{"formula": "trigonal GeSnO", "sg": "P3m1", "xc": "hybrid DFT (HSE06)", "density of electronic states g(E) within roughly 0.2 eV on either side of the Fermi level [states/eV per atom]": 0.473, "mean carrier speed at the Fermi energy [10⁵ m/s]": 7.320}
{"formula": "CdLa3O", "sg": "Pm-3m", "case": "+1% uniaxial strain along [110]", "xc": "HSE12s", "remark": "doubtful", "density of electronic states g(E) within roughly 0.2 eV on either side of the Fermi level [states/eV per atom]": 0.572}